Simulation summary

- bare GaN (10-10) substrate, C atom (in C8H13Pt; bonded to 3 C, and to N of the surface) of reacted Pt(MeCp)Me3 (split into C8H13Pt (on Ga and N) and CH3 (on Ga)), coverage 1.01 per nm²: r²SCAN on r²SCAN+rVV10 geometries (remark: other products may be lower) initial-state Bader charge of C (no core hole) 0.37 e, Bader charge on core-ionised C, counting the hole's positive charge -0.70 e, Bader electrons gained by the adsorbate upon core-hole creation (overestimates the charge transfer) 0.64
- amorphous ternary oxide containing indium and zinc in a mole ratio of 2 to 1, O atom (bonded to 3 In and 1 Zn; 2.51 Å from the defect) at interstitial H (charge -1; as H on metal; nearest metals Zn at 1.7 Å, In at 2.1 Å, In at 2.2 Å, In at 3.0 Å and In at 3.0 Å): HSE06 on r²SCAN geometries (remark: such values missed their lab check; a learned potential made the glass; usually not the lowest form at this charge) ¹⁷O quadrupole coupling constant (C_Q) -1.89 MHz
- polar orthorhombic (Pca21) Hf0.5Zr0.5O2 with Ca on 6.25% of the cation sites and compensating vacancies on 3.12% of the O sites, (001) film at 0% biaxial strain, one quasi-random Hf15Zr15Ca2O62 cell, uniform polarization reversal with the polar and spacer layers swapping roles: r²SCAN+rVV10 V‡ per cation site 33.83 Å^3, computed energy band gap (at the transition state) 4.19 eV
- SrF$_2$ bulk phase [Fm-3m], etch reaction SrF2(s) + HCOOH(g) → SrF(HCOO)(g) + HF(g): rev-vdW-DF2//r²SCAN+rVV10 (remark: only r2SCAN+rVV10 has a lab check's verdict) overall reaction energy per removed atom 3.85 eV
- Ir self-diffusion along the coincidence interface of Ir(111) with O-terminated α-quartz SiO2(0001), matched at 13:4 surface cells, rotated by 13.9°, SiO2 strained by -0.4% and -0.4%: PBEsol (remark: the same calculation in r2SCAN missed its lab check; an idealized interface; metastable, as the host can rebuild around the defect) activation energy for diffusion along [-101] (including any defect formation energy) 2.68 eV, activation energy for diffusion along [1-21] (including any defect formation energy) 2.68 eV, activation energy in the easiest direction minus the bulk value -2.03 eV
- reconstructed bare β-Si$_3$N$_4$(0001), one impact of a neutral 25 eV Ar atom, incident along the normal, aimed at a point 0.1 Å from the highest atom, which is N, on a line that passes 0.10 Å from N at the top and 1.47 Å from Si 0.6 Å below the top, slab at 0 K, depths below the host's highest atom, negative above it: r²SCAN molecular dynamics (remark: one trajectory, not a mean) nearest-neighbor distance d$_{NN}$ of the projectile at 1.2 fs 3.37 Å, nearest-neighbor distance d$_{NN}$ of the projectile at 7.1 fs 2.72 Å, nearest-neighbor distance d$_{NN}$ of the projectile at 13.1 fs 2.10 Å, nearest-neighbor distance d$_{NN}$ of the projectile at 19.7 fs 1.66 Å, nearest-neighbor distance d$_{NN}$ of the projectile at 23 fs 1.64 Å, nearest-neighbor distance d$_{NN}$ of the projectile at 31.3 fs 2.18 Å
- RhAl [Pm-3m], vacancy-assisted tantalum migration, on Al's site, paired with a vacancy of Al, rich limits set by the pure elements or spontaneous vacancies, ignoring other compounds: RPBE on r²SCAN geometries (remark: the same calculation in r2SCAN missed its lab check; may not be converged with the cell's size; diffusion in real samples may be far faster) Q with thermal equilibrium vacancies (Rh-rich limit) 2.93 eV, Q with thermal equilibrium vacancies (Al-rich limit) 4.52 eV
- I adatom on Si-terminated tetragonal MoSi$_2$(112) at an initial Br coverage of 6.5 nm⁻², 1.24 nm² cell: r²SCAN+rVV10//rev-vdW-DF2 (remark: the same calculation in rev-vdW-DF2 missed its lab check on clean surfaces; the surface itself rearranges; the layer has a lower arrangement that the search missed) adsorbate binding energy (negative = attractive) -2.31 eV, adsorption energy relative to that on the clean surface (positive = destabilized) 0.48 eV
- the reaction CH3CH2OH* → CH2CH2OH* + H* on Mo(110) precovered with 1.1 PhMe per nm², 1.75 nm² cell: rev-vdW-DF2 (remark: this method missed its lab check on clean surfaces' barriers) forward activation barrier from the adsorbed reactant 0.72 eV, reverse E$_a$ relative to isolated adsorbed products 1.26 eV
- Cu2O [Pn-3m], Cl on O's site next to Zn on Cu's site, in its lowest form at each charge: HSEsol (remark: not checked against measurements) (+1/0) defect level above the top of the valence band 0.54 eV, pressure coefficient of ε(+1/0) − E$_V$ -86 meV/GPa, d[E$_C$ − ε(+1/0)]/dP 109 meV/GPa
- 3C-SiC, silver replacing silicon, net spin 2 μB at charge +1 and 3 μB at charge 0: HISS (remark: this method missed its lab check) (+1/0) defect level above the top of the valence band 0.51 eV, (+1/0) defect level below the bottom of the conduction band 2.24 eV
- the reaction AlCl3* → AlCl2* + Cl* on Al/Ni-terminated NiAl(110) precovered with 3.0 (EtCp) per nm², 1.64 nm² cell: harmonic transition-state theory on r²SCAN+rVV10//rev-vdW-DF2 (remark: the same calculation in rev-vdW-DF2 missed its lab check on clean surfaces' barriers; may be too fast, as any rise to the separated fragments isn't counted) lg(k$_{fwd}$/s⁻¹) at 200 °C 6.1, lg(k$_{fwd}$/s⁻¹) at 300 °C 7.3, lg(k$_{fwd}$/s⁻¹) at 400 °C 8.0
- MgO [Fm-3m], Au on Mg's site, net spin 2 μB at charge +1 and 1 μB at charge 0: HSE06 + one-dimensional multiphonon theory (remark: the spin is unsure; the carrier changes its orbital on the way; other routes probably dominate; such values missed their lab check badly, and real capture can be far faster) σ$_p$(T = 300 K) for direct multiphonon capture of a hole at a defect of charge 0 6e-23 cm², σ$_p$(T = 150 K) for direct multiphonon capture of a hole at a defect of charge 0 4.7e-23 cm², σ$_p$(T = 450 K) for direct multiphonon capture of a hole at a defect of charge 0 1.1e-22 cm², direct multiphonon rate coefficient for hole capture at T = 300 K into the defect with initial charge q = 0 4.7e-16 cm³/s, local Arrhenius activation energy of the cross-section for capturing a hole at charge 0, near 300 K 0.03 eV
- amorphous SiO2 with 4.1 OH per nm², etch step (*O)3SiF + CF2(g) → (*O)2SiF-CF2-*O (CF2 inserting into the Si-O back bond), at a site with one Si that starts bonded to F at 1.58, O at 1.60, O at 1.61 and O at 1.63 Å, whose 1.60 Å bond breaks, 1.45 nm² cell: r²SCAN+rVV10 (remark: one patch of a glass that a learned potential made; one site of one small amorphous model; the reference surface relaxed to a lower form; the surface is metastable, as it has a lower form) d(Si–C) of the new bond in the product 1.89 Å, d(O–C) of the new bond in the product 1.37 Å
- wurtzite CdSe [P63mc], interstitial Au: HSE06 Au–Se nearest-neighbour bond length for charge +1 2.40 Å
- C [Fd-3m], Nb on C's site, charge -1, spin 1, about Td symmetry, nucleus: C with 4 C at 1.53 to 1.55 Å, 4.38 Å from the atom with the most spin, mean of 12 alike: HSE06 isotropic ¹³C hyperfine coupling constant 2.10 MHz, dipolar part of the ¹³C hyperfine interaction, (A∥ − A$_{iso}$)/2 0.22 MHz, ∫(ρ↑ − ρ↓) dV over the atom's Voronoi cell 0.001 electrons, s contribution to the site's PAW-sphere spin magnetisation 0.001 electrons
- one adsorbed V atom at a close-packed step edge of V(110): transition-state theory on r²SCAN+rVV10 with PBEsol's prefactor (remark: this method missed its lab check on barriers; functionals disagree on its spin; the prefactor is assumed, and may be tenfold off) rate constant k(25 °C) per path for descent of the step by the exchange mechanism 52000 s⁻¹, rate constant k(100 °C) per path for descent of the step by the exchange mechanism 1.8e+06 s⁻¹, rate constant k(250 °C) per path for descent of the step by the exchange mechanism 1e+08 s⁻¹, rate constant k(400 °C) per path for descent of the step by the exchange mechanism 9.7e+08 s⁻¹
- all-amorphous HfO$_2$-on-Al$_2$O$_3$ stack, Al atom (bonded to 5 O at 1.80 to 2.00 Å; 2.6 Å from the defect's centre; 3.3 Å into the amorphous Al2O3 from the interface) at an O vacancy (charge +2; 3.1 Å into the amorphous Al2O3 from the interface) in a stack: r²SCAN ΔSCF on HSE06 geometries (remark: atoms' shifts narrowly missed their lab check; one small model of the interface; atoms move off their sites; the defect has rebonded away from its first site; the frozen core made Al's shifts 12% off in test molecules) Al 2p BE shift vs. the same atom without the defect 1.23 eV
- H$_2$O on the Ru(0001) surface at a 2,4-dimethylpentadienyl precoverage of 1.3 nm⁻², 1.59 nm² cell, dmpd: 2,4-dimethylpentadienyl: rev-vdW-DF2 (remark: this method missed its lab check on clean surfaces) adsorbate binding energy (negative = attractive) -0.52 eV
- HfO$_2$(-111) (monoclinic, hydroxylated, terminal OH 2.3/nm², bridging OH 2.3/nm²), gain peak (mostly the O-H stretch of OH bonded to Hf) in the infrared difference spectrum (after less before, reacting groups only, field normal to the surface, 20 cm-1 line width) of the step O-H* + O-Hf(OH)3* → (O)2Hf(OH)2* + H2O (earlier: HfCl4 binds at O-H and loses Cl as HCl, then H2O replaces the grafted group's Cl with OH, releasing HCl (three times)), 1.3 nm² cell: r²SCAN+rVV10 (remark: not checked against measurements; the product may have lower forms) IR intensity increase ΔI per cell, as one line of the same peak height 87 km/mol
- NbCl$_5$ adsorbed on Si-terminated NbSi$_2$(10-12) precovered with 5.2 I per nm², 1.53 nm² cell: RPBE//rev-vdW-DF2 (remark: the same calculation in rev-vdW-DF2 missed its lab check on clean surfaces; it may split as it lands; the clean surface was searched harder than the layer; it binds differently on the clean surface) adsorption energy relative to that on the clean surface (positive = destabilized) 1.12 eV
- wurtzite AlN, gallium replacing aluminum adjacent to boron replacing aluminum, charge +1, C1 symmetry, local vibrational mode: the 2nd highest of 2: RPBE at r²SCAN's lattice harmonic wavenumber ν̃ 959 cm-1
- cubic GaSb, tellurium replacing antimony adjacent to beryllium replacing gallium, charge 0, C3v symmetry, local vibrational mode: the 2nd highest of 2: r²SCAN harmonic wavenumber ν̃ 362 cm-1, ω$_{harm}$ (64-site cell, 1 k-point) 355 cm-1
- AbC AcB-stacked antiparallel heterobilayer of MgBr$_2$ on ZrSe$_2$, sites lettered from the bottom, anions in capitals, strained to a common lattice: r²SCAN+rVV10 (remark: not checked against measurements) E$_{VBM}$(Γ) − E$_{vac}$ (top side) -5.910 eV, projected weight of the highest-energy valence band state on layer 1 from the bottom 100 %, projected weight of the highest-energy valence band state on layer 2 from the bottom 0.00 %, CBM energy at the M point referenced to the top-surface vacuum level -5.037 eV, proportion of the conduction-band-edge state localised in layer 1 from the bottom 100 %, proportion of the conduction-band-edge state localised in layer 2 from the bottom 0.00 %
- aqueous reaction Si(CH3)3(OSi(OH)3) + H3PO4 → Si(OH)(CH3)3 + Si(OH)3(OP(O)(OH)2), undissociated molecules at 1 mol/L in pure water, no explicit solvent: r²SCAN-D4/SMD//B3LYP-D4 (remark: checked against only a few measurements) free energy of reaction ΔG$_r$ (T = 25 °C) 12.9 kJ/mol
- hydroxylated bixbyite In$_2$O$_3$(111) at a bridging-OH density of 3.4 nm⁻², reaction O-H* + ZrCl4 → O-ZrCl3* + HCl (first ligand exchange), 1.78 nm² cell: r²SCAN+rVV10 (remark: not checked against measurements; includes a rearrangement of the surface) adsorption energy prior to reaction (negative values indicate binding) -2.96 eV
- gaseous Se(NH2)2, name: diamidoselenium: binary-encounter-Bethe (BEB) theory on G0W0 levels//ωB97X-D3(BJ) (remark: not checked against measurements) total electron-impact ionization cross section at 70 eV 10.1 Å², total electron-impact ionization cross section at 100 eV 9.69 Å², total electron-impact ionization cross section at 200 eV 7.53 Å², total electron-impact ionization cross section at 500 eV 4.35 Å², total electron-impact ionization cross section at 1000 eV 2.62 Å²
- gas-phase protolysis ScCp2Cl + N2H4 → Sc(NH2NH)CpCl + CpH: ωB97M-V//ωB97X-D3(BJ) Eckart-barrier tunneling enhancement factor at the highest saddle point at 100 °C 1, Eckart-barrier tunneling enhancement factor at the highest saddle point at 200 °C 1, Eckart-barrier tunneling enhancement factor at the highest saddle point at 300 °C 1, Eckart-barrier tunneling enhancement factor at the highest saddle point at 400 °C 1
- amorphous ternary oxide containing indium and gallium in a mole ratio of 1 to 5, O atom (neighbours Ga at 1.79 Å (which has 4 O), Ga at 1.82 Å (4 O); 3.7 Å from the defect) at an O vacancy (charge +2; the missing O was bonded to 4 Ga; nearest metals Ga at 2.2 Å, Ga at 2.2 Å, Ga at 2.5 Å, Ga at 2.7 Å and Ga at 3.5 Å): r²SCAN with a full core hole (remark: such values missed their lab check; a learned potential made the glass) O K-edge XANES onset shift (same atom, with defect minus without) -1.29 eV, O K-edge XAS spectral centroid relative to that of the same atom in the absence of the defect -0.64 eV
- O vacancy near the interface of nitrided SiO2 on 4H-SiC(11-20), 2.6 Å into the amorphous SiO2 from interface 1, at a site bonded to 2 Si: HSE06 (remark: one site in one model) M$_{tot}$ (spin) for charge state 0 0.00 Bohr magnetons, shortest Si–Si internuclear distance across the vacancy with defect charge q = 0 2.33 Å
- the reaction CH3CH2CH2CH3* → CH3CH2CH2CH2* + H* on Si-terminated HfSi(210) (axes b < c < a): harmonic transition-state theory on r²SCAN+rVV10//rev-vdW-DF2 (remark: the same calculation in rev-vdW-DF2 missed its lab check on barriers) lg(k$_{fwd}$/s⁻¹) at 200 °C 2.3, lg(k$_{fwd}$/s⁻¹) at 300 °C 4.0, lg(k$_{fwd}$/s⁻¹) at 400 °C 5.2, log10(k$_{rev}$/s⁻¹) at 300 °C, per site at unit coverages 9.0, log10 of the reaction probability per incident gas molecule at 300 °C -7.0
- Pd$_2$Si [P-62m], vacancy-assisted osmium migration, on Pd's site, paired with a vacancy of Pd: optB86b-vdW on r²SCAN geometries (remark: not checked against measurements) E$_b$(solute–vacancy), with E$_b$ > 0 for attraction 0.20 eV